According to r²SCAN-D4//ωB97X-D3(BJ), the gas-phase ion-pair formation e⁻ + ZnCl(OCH2CF3) → ZnCl⁻ + OCH2CF3⁺ (rearranged) + e⁻ (remark: not checked against measurements) has a thermodynamic threshold (T = 0 K) of 9.45 eV.

According to LAK on r²SCAN geometries, an O atom (of a hydroxyl; neighbours Zn at 1.90 Å (which has 4 O), In at 2.15 Å (5 O); H at 0.989 Å; 0.99 Å from the defect) at interstitial H (charge -1; as a hydroxyl; nearest metals Zn at 2.6 Å, In at 2.8 Å, In at 2.8 Å, Zn at 2.9 Å and Zn at 3.1 Å) in low-density amorphous InGaZnO$_4$ (4.75 g/cm³) (remark: such values missed their lab check; a learned potential made the glass; it may ionize in a larger cell; metals trap two of the electrons, and in HSE06 such forms are almost never as stable as charge +1; the sign means little, as η is near 1) has a ¹⁷O quadrupolar coupling constant C_Q of -5.17 MHz and an asymmetry parameter of the nuclear quadrupole interaction of 0.99.

According to harmonic transition-state theory on r²SCAN+rVV10//rev-vdW-DF2, *Al(CH$_3$)$_2$F → *Al(CH$_3$)$_2$ + *F over Mo(111) (remark: the same calculation in rev-vdW-DF2 missed its lab check on barriers) has a log10 k$_f$(200 °C) in s⁻¹ of 3.9, a log10 k$_f$(300 °C) in s⁻¹ of 5.5, a log10 k$_f$(400 °C) in s⁻¹ of 6.6, a 300 °C reverse rate constant per site at unit coverages, log10(k/s⁻¹) of 10.8 and a common logarithm of the reaction probability per molecule striking the surface from the gas at 300 °C of 0.0.

At the PBEsol ΔSCF on r²SCAN+rVV10 geometries level, a surface Al atom (bonded to 6 Ru and 3 Al, and to S of the adsorbate; level with the adsorbate-free surface's top heavy atom) beside intact adsorbed COS on bare RuAl(110) surface (surface coverage 1.00 nm⁻²) (remark: its lab check passed, but had no case like this; at best metastable, as a reacted form is lower) shows a ΔBE(Al 2p3/2) vs. the substrate peak of 0.52 eV.

At the HSE06 ΔSCF level, an O atom (bonded to 3 Al at 1.79 to 1.84 Å; 2.5 Å from the defect's centre; 5.2 Å into the amorphous Al2O3 from the interface) at an O vacancy (charge -2; 4.4 Å into the amorphous Al2O3 from the interface) in a stack of Al$_2$O$_3$ on SiO$_2$ (both amorphous) (remark: atoms' shifts narrowly missed their lab check; one small model of the interface; includes a wider rearrangement of the stack) shows an O 1s binding energy shift with respect to the same atom without the defect of -1.12 eV.

At the RPBE level, three-coordinated Si defect (2 × Si, 1 × O neighbors) near the interface of Si(001) with a SiO$_2$/HfO$_2$ stack, SiO$_2$ next to the Si (0.5 Å into the Si from interface 4, the lower (001) face of Si against SiO2, total charge 0, reaction: among the atoms of Si-H + HF, a step that breaks Si-H, O-H and Hf-F and forms Si-F, Hf-H and H-H) (remark: one path at one site in one model; the start differs between HSE06 and r2SCAN; not checked against measurements) shows an initial-state energy E$_{IS}$ referenced to the isolated neutral passivated dangling bond and HF(g) of -0.17 eV.

At the scalar-relativistic MP2 level, a pair of neutral H and He atoms in vacuum (lowest electronic state found, head-on collision, vs. center-of-mass energy) (remark: not checked against measurements) shows a minimum approach distance at an energy of 1 eV of 1.254 Å, a minimum approach distance at an energy of 3 eV of 0.862 Å, a minimum approach distance at an energy of 10 eV of 0.4782 Å, a minimum approach distance at an energy of 30 eV of 0.2842 Å, a minimum approach distance at an energy of 100 eV of 0.1502 Å and a minimum approach distance at an energy of 300 eV of 0.0712 Å.

At the LDA level, a bilayer of α-In2Se3 (fourfold side up) on α-In2Se3 (fourfold side down) in AbBcA CaBbC stacking (bottom-up stacking notation, uppercase anions) (remark: not checked against measurements) shows an absolute VBM position (referenced to the vacuum above) of -5.150 eV and a CBM energy referenced to the top-surface vacuum level of -4.641 eV.

At the rev-vdW-DF2 level, CHCHCCH on the Ni/Si-terminated NiSi(010) surface (b < a < c setting) shows a net atoms-in-molecules (AIM) charge of the adsorbate of -2.07 e, a work function shift on adsorption at 1 adsorbate per 1.16 nm² of -0.43 eV and a highest harmonic vibrational frequency of the adsorbate of 3038 cm^-1.

According to transition-state theory on r²SCAN+rVV10, the reaction Ru(C6H6)(chd·H)* + H2 → Ru(chd·H)(H2)* + C6H6 (with further changes of bonds) on methylated amorphous SiO2 (a model of SiOCH), with 2.8 Si-CH3 and 1.4 OH per nm², carrying the product of O-H* + Ru(C6H6)(chd) → O-Ru(C6H6)(chd·H)* (surface cell area 1.45 nm², p = 10 Pa) (remark: not checked against measurements; a lower path may exist; one patch of a glass that a learned potential made; other bonds change too; the slab may have a lower form) has a common logarithm of the rate coefficient for the reverse process (per second) at 250 °C of 8.4.

At the HISS level, missing oxygen atom in amorphous In-Ga-Zn oxide with In, Ga and Zn in the atomic ratio 1:2:1 (averaged over sites, E$_F$ = CBM, ½O$_2$ reference) (remark: a learned potential made the glass; not checked against measurements) shows a charged-state formation energy (q = +2) of 5.01 eV and a charged-state formation energy (q = 0) of 4.01 eV.

At the a collision-limit estimate on CCSD(T)//PBE0-D3(BJ) level, the gas-phase reaction SiHBr3 → SiHBr2 + Br (remark: not checked against measurements) shows a log₁₀ of the upper-bound high-pressure-limit rate coefficient in s⁻¹ at 200 °C of -24.2, a log₁₀ of the upper-bound high-pressure-limit rate coefficient in s⁻¹ at 300 °C of -17.0 and a log₁₀ of the upper-bound high-pressure-limit rate coefficient in s⁻¹ at 400 °C of -11.9.

At the ωB97X-D3(BJ) level, gaseous CHFCl2⁺ (doublet, cation of: dichlorofluoromethane) shows a Hirshfeld spin on F of 0.00 and a Hirshfeld spin population on each Cl atom of 0.49.

At the transition-state theory on rev-vdW-DF2//r²SCAN+rVV10 level, the reaction HfCl4 → HfCl3* + Cl* at a full inhibitor layer of aniline (bound by aniline → C6H6N* + ½ H2; 4.3 per nm²), less one molecule per cell, on bare NiAl(110) surface (surface cell area 0.92 nm², p = 10 Pa) (remark: not checked against measurements; from a constrained structure, not a true saddle; the product can fall back, so it assumes a further step that takes 1 s; the top may be a constrained point on the way into the layer; with estimated vibrations) shows a common logarithm of the net per-site reaction rate in s⁻¹ at 150 °C, competition from other reactions ignored of -8.5, a common logarithm of the net per-site reaction rate in s⁻¹ at 250 °C, competition from other reactions ignored of -9.3 and a common logarithm of the net per-site reaction rate in s⁻¹ at 350 °C, competition from other reactions ignored of -9.8.

At the DD-PBE0 on HSE06 geometries level, a fluorine-for-oxygen substitution complexed with the nitrogen interstitial in m-hafnium oxide (charge +1, spin 1/2, on the O site with 3 Hf at a mean 2.08 Å, about C1 symmetry, nucleus: Hf with 6 O at 2.11 to 2.21 Å, 1 N at 2.20 Å and 1 F at 2.26 Å, 2.2 Å from the atom with the most spin) (remark: this charge is never the stable one) shows a Voronoi spin population of the atom of -0.004 electrons.

At the r²SCAN ΔSCF level, an In atom (neighbours O at 2.07, 2.08, 2.14, 2.17 and 2.23 Å; nearest metal In at 3.26 Å) in amorphous In-Ga-Zn-O (In:Ga:Zn = 2:1:2) (pristine, quenched model 2) (remark: not checked against measurements; a learned potential made the glass) shows an In 3d XPS binding energy shift vs. the mean over In atoms in the defect-free film of -0.01 eV.